Calculated properties

When the reaction Zn(hfac)* → Zn* + hfac* on Ru(0001) (hfac: hexafluoroacetylacetonate) is calculated with RPBE//rev-vdW-DF2 (remark: this method puts whole depositions too far uphill), the reaction energy relative to isolated adsorbed species, without coadsorbate interactions is -0.15 eV.
When the aqueous equilibrium [Pd(H2O)4]²⁺ + C3H4N2 ⇌ [Pd(C3H4N2)(H2O)3]²⁺ + H2O (ligand, in any protonation state: pyrazole) is calculated with ωB97M-V/SMD//B3LYP-D4 with 12 explicit outer waters (remark: this method missed its lab check; the method's mean absolute error on like measurements is 1.8 log units; a structure keeps a stray imaginary mode), the log₁₀ K_bind (25 °C) is 8.9 and the standard-state reaction Gibbs free energy (25 °C) is -50.9 kJ mol⁻¹.
When the dissociation step *Pt(CH3)2 → *Pt(CH3) + *CH3 on the (111) facet of Pt is calculated with rev-vdW-DF2 (remark: this method puts whole depositions too far uphill), the reaction energy relative to isolated adsorbed species, without coadsorbate interactions is -0.04 eV.
We ran binary-encounter-Bethe (BEB) theory on Hartree-Fock orbitals with an ωB97M-V threshold on gaseous SbHCl (name: chlorohydridoantimony) (remark: not checked against measurements) and found that its electron-impact TICS at 10 eV is 0.232 Å², its electron-impact TICS at 12 eV is 0.738 Å², its electron-impact TICS at 15 eV is 2.07 Å², its electron-impact TICS at 20 eV is 4.20 Å², its electron-impact TICS at 30 eV is 6.73 Å² and its electron-impact TICS at 50 eV is 8.26 Å².
When the P21/c monoclinic phase of HfO2 with Ba dopants on 3.12% of cation sites and Nb co-dopants on 6.25% (zero stress, one Hf29Nb2BaO64 special quasirandom structure (SQS)) is calculated with r²SCAN+rVV10, the effective number of nearest neighbors of O is 3.3 and the mean bond length of oxygen atoms is 2.123 Å.
When the gas-phase dissociative electron attachment e⁻ + Ru(Me-amd)(CO) → Ru(Me-amd)⁻ + CO (Me-amd: N,N'-dimethylacetamidinato) is calculated with PBE0-D3(BJ)//ωB97X-D3(BJ) (remark: not checked against measurements), the thermochemical threshold at 0 K is 2.23 eV.
When Se on O's site in InGaZnO4 (P2/m) (with its cations ordered, on the O site with 1 Ga + 3 In neighbours at a mean 2.15 Å, net spin 0 μB at charge +6 and 1 μB at charge +5, in a metastable form at charge +6) is calculated with DD-r²SCAN (remark: it has rearranged away from the named sites; the same atoms are lower as another defect; a lower electronic state was found; one charge is never the lowest (negative U); an unsure charge correction; one vibration describes it poorly; from an extrapolated curve; such values missed their lab check), the HR factor, q = +5, starting at the q = +6 geometry is 94.
We ran HISS on H interstitial in amorphous Ga-Zn-O (Ga:Zn = 2:1) (168-atom model no. 6, EF = E_CBM, chemical potential from ½H2) (remark: a learned potential made the glass; the activation energy is too high, to judge by measurements) and found that its sum of the lowest formation energy and the long-range migration barrier, charge +1 is 1.58 eV.